Simulation summary

TiI4 adsorbed on bare Rh(111), coverage 1.01 per nm², intact / r²SCAN+rVV10 (remark: partly dissociated, with a bond stretched by over 18%; at best metastable, as a reacted form is lower in r2SCAN+rVV10) / closest bonding distance of adsorbate I to surface Rh 2.63 Å / closest bonding distance of adsorbate Ti to surface Rh 2.18 Å / largest I-Ti bond length change, adsorbed minus free molecule 0.664 Å